Computed values

Formula; Space group; Method; net spin moment [Bohr magnetons per atom]
KNiUSe3; Cmcm; r2SCAN+rVV10; 0.17
K3Ca2MoO6; C2/m, no. 12; r2SCAN+U; 0.00
Zr2Ru4Ga3; C2/m, no. 12; r2SCAN; 0.04
Na3IrO4; Cmmm, no. 65; r2SCAN; 0.00
C10H24CuN4O14; P-1, no. 2; r2SCAN+rVV10; 0.02
YbMnSi2O7; C2, no. 5; r2SCAN+U; 0.45
NaPuSnCl6; P-31c; r2SCAN+U; 0.56
MgCo2Ga; P4/mmm, no. 123; r2SCAN; 0.00
RbMnCl3·2H2O; P-1, no. 2; r2SCAN+U; 0.00
Co6NiAs4; P-6m2, no. 187; r2SCAN; 0.21
MnNiRhZn; F-43m, no. 216; r2SCAN; 1.12
CuAl2(P2O7)2; P2_1/c, no. 14; r2SCAN; 0.00
Sr3LaMn4O12; P-42m, no. 111; r2SCAN+U; 0.65
Rb2CuMgF6; P4/mmm; r2SCAN; 0.10
NpO2(NO3)2·3H2O; P-1; r2SCAN+rVV10; 0.05
BaLaMn2Se5; P4/mmm, no. 123; r2SCAN+rVV10; 0.00